Calculated properties

Q: What does r²SCAN+rVV10 give for an F atom (bonded to Ti of the surface) of reacted WF6 (split into F4W (on Si and Ti), F (on Si and Ti) and F (on Ti)) on bare (001) surface of C54-TiSi₂ (adsorbed at an areal density of 0.64/nm²) (remark: the thin slab distorts; the surface is metastable, as it has a lower form; other products may be lower)?
A: The fluorine–titanium bond distance to the surface is 1.79 Å and the Δz above the uppermost heavy atom of the adsorbate-free surface is 1.9 Å.